First-principles data

Calculations on V4Al2Mg2LiRbSi16O48 (space group P-1) with r2SCAN yield a K0 of 43 GPa.
Calculations on ScBeZnMgNaSe5 (space group Pm) with r2SCAN yield a K0 of 53 GPa.
With r2SCAN, we obtain for BaSr3Ti2Ge2O12 (space group P4/mmm) a K0 of 187 GPa.
With r2SCAN, we obtain for SnRu4Ti2Si (space group P4/mmm) a K0 of 244 GPa.
Calculations on WGaLiTeO8 (space group P2) with r2SCAN yield a K0 of 140 GPa.
Calculations on NaLi2Sr8Cu2Si4Cl5 (space group P2/m) with r2SCAN+rVV10 yield a K0 of 35 GPa.
Calculations on V3CrZn4Mg24O32 (space group C2/m) with r2SCAN+U yield a K0 of 172 GPa.
Calculations on Sn4Co4Mn2Nb (space group P4/mmm) with r2SCAN yield a K0 of 50 GPa.